Crystal	Symmetry	Theory	Remark	Result
Ho8Rh5C12	C2/m	r2SCAN meta-GGA	-	shortest C–C distance 1.29 Å; nearest-neighbour bond length d(Rh–C) 1.95 Å; nearest-neighbour bond length d(Ho–C) 2.33 Å
TaAuZn2	P4mm	r2SCAN meta-GGA	-	reflectance trough wavelength 450 nm; R at the reflectance dip 49 %
Rb2La2CeS6	C2/m	r²SCAN+rVV10 shifted to the HSE06 gap	-	calculated offset of the absorption onset above the band gap 0.16 eV; threshold energy for direct absorption of 10 per micrometer 2.90 eV; direct absorption coefficient at 589 nm 0.00 per μm; maximum theoretical PV efficiency for a 0.5-micrometer-thick absorber (direct absorption only) 8.7 %
Ca3PbF2	Cmcm	r2SCAN meta-GGA	-	distance to the convex hull 5 meV per atom; atomization energy per atom 4.28 eV/atom; ρ 4.37 g/cm^3; formation energy per atom including spin-orbit coupling -2.480 eV/atom
Ba2Ni3Si5	Ibam	r2SCAN meta-GGA	-	mean interband ε″ (800–2500 nm) 19
PtAu	R-3m	r2SCAN meta-GGA	-	Bader volume averaged over Pt sites 16.1 Å³; Bader volume averaged over Au sites 16.5 Å³
Cs2NaAu3(CN)6	P63/mmc	r2SCAN meta-GGA	-	elastic shear modulus 5.3 GPa; E-modulus 14.4 GPa; Poisson's ratio ν 0.35; ρ 4.44 g/cm^3; incompressibility K 13.5 GPa; universal anisotropy index (5G_V/GR + KV/KR − 6) 8.0
Yb3AuO6	P-1	r²SCAN shifted to the HSE06 gap	-	n∞ 2.09; electronic contribution to the dielectric constant 4.35; RI at 589 nm 2.14; long-wavelength birefringence 0.245; birefringence at a wavelength of 589 nm 0.274; reciprocal dispersive power 27
LaGeS3	P21/c	r²SCAN shifted to the HSE06 gap	-	threshold energy for direct absorption of 1 per micrometer 3.21 eV; calculated offset of the absorption onset above the band gap 0.31 eV; threshold energy for direct absorption of 10 per micrometer 3.52 eV; direct absorption coefficient at 589 nm 0.00 per μm; maximum theoretical PV efficiency for a 0.5-micrometer-thick absorber (direct absorption only) 2.5 %
TiNbNi	Fmmm	r2SCAN meta-GGA	-	R at λ = 450 nm 56 %; R at λ = 550 nm 61 %; R at λ = 633 nm 65 %; R at λ = 650 nm 66 %
KNa5Se3	Cmcm	r²SCAN+rVV10	-	me* 0.27 m_e
YNi4Al	F-43m	r2SCAN meta-GGA	-	Y 4d orbital occupancy per atom 2.6; Y 4d-band center vs. EF (occupied states) -3.01 eV; Ni 3d orbital occupancy per atom 8.9; Ni 3d-band center vs. EF (occupied states) -1.96 eV; Al 3p orbital occupancy per atom 2.3; Al 3p-band center vs. EF (occupied states) -3.61 eV
Nd3VO4Se3	Pm	r²SCAN shifted to the HSE06 gap	4f levels left out	calculated offset of the absorption onset above the band gap 0.42 eV; threshold energy for direct absorption of 10 per micrometer 3.08 eV; direct absorption coefficient at 589 nm 0.00 per μm; maximum theoretical PV efficiency for a 0.5-micrometer-thick absorber (direct absorption only) 12.2 %
Cs2RbCdF6	Fm-3m	r2SCAN meta-GGA	-	absorptive part of the interband relative permittivity at 0.5 eV 0.00; absorptive part of the interband relative permittivity at 0.75 eV 0.00; absorptive part of the interband relative permittivity at 1 eV 0.02; absorptive part of the interband relative permittivity at 1.25 eV 1.3; absorptive part of the interband relative permittivity at 1.5 eV 1.0; absorptive part of the interband relative permittivity at 2 eV 0.51
LaTe3	Cmcm	r²SCAN+rVV10	-	Vzz at the La nucleus 2.40 ×10²¹ V/m²; asymmetry parameter of the electric field gradient at La 0.03; unsigned quadrupole coupling constant (QCC) of La 12.0 MHz; frequency of the uppermost La NQR line 2.56 MHz
La6Mg2N	Fm-3m	r2SCAN meta-GGA	-	R at λ = 450 nm 49 %; R at λ = 550 nm 63 %; R at λ = 633 nm 64 %; R at λ = 650 nm 66 %